DFT results

- LiMgIn [I4mm]: DFT (PBEsol) net magnetic moment μ 0.0 μB per atom
- YBiBr6 [R3]: r²SCAN+rVV10 net magnetic moment μ 0.0 μB per atom
- CuAlSi [F-43m]: DFT (PBEsol) electron-phonon-coupling-weighted log-average phonon energy 18.1 meV, λ⟨ω²⟩ 183 meV²
- Tl2FeGaSe4 [P-4m2]: r²SCAN+rVV10 crystal density 6.95 g/cm³, energy above the convex hull of competing phases 46 meV/atom, energy of cohesion 3.46 eV per atom